At the MGGAC level, the lithium lutetium manganese selenide Li₂LuMnSe₄ (P2/m) shows a magnetic moment per atom of 0.5 μ_B/atom.
According to r²SCAN, PbMnC2O6 (R-3m) has a magnetic moment per atom of 0.5 μ_B/atom.
At the r2SCAN+SOC level, CeReIn₅ intermetallic (P4/mmm) shows a magnetic moment per atom of 0.1 μ_B/atom.
At the HSE level, NdCuIn3 (I4mm) shows a magnetic moment per atom of 0.6 μ_B/atom.
At the HSE level, the hafnium titanium chromium nitride HfTi₂Cr₂N₅ (R3̄m) (remark: not the ground state) shows a magnetic moment per atom of 0.5 μ_B/atom.
At the r²SCAN level, MnCu₃Zn₄ intermetallic (P4/mmm) (+1.5% equibiaxial strain in (100)) shows a magnetic moment per atom of 0.5 μ_B/atom.
At the LDA level, the calcium lanthanum iridium oxide CaLa₂IrO₆ (R3̄) shows a magnetic moment per atom of 0.1 μ_B/atom.
At the r²SCAN level, Ni₇Sn intermetallic (P6̄m2) shows a magnetic moment per atom of 0.4 μ_B/atom.
At the GGA-PBEsol level, the sodium gold cobalt oxide Na₂AuCoO₄ (Pm) shows a magnetic moment per atom of 0.0 μ_B/atom.
According to HSE03, Fe₂AgGa₃ intermetallic (P4/mmm) (remark: doubtful: it relaxed to a cell whose proportions differ from the given one's by over 8%) has a magnetic moment per atom of 0.8 μ_B/atom.
At the PBE+U level, Cs2Fe3ZrF12 (C2/m) shows a magnetic moment per atom of 0.2 μ_B/atom.
At the HSE level, Mn₄FeIr₃ intermetallic (I4/mmm) shows a magnetic moment per atom of 2.2 μ_B/atom.